First-principles data

| Crystal | Case | Method | Remark | Bader effective charge of that N [e] |
|---|---|---|---|---|
| nitrogen incorporated in place of oxygen in the amorphous InGaZnO4 network | 0 charge state, N coordinated by two Zn (1.89, 1.92 Å) and one In (2.09 Å) | r²SCAN | a learned potential made the glass | -1.10 |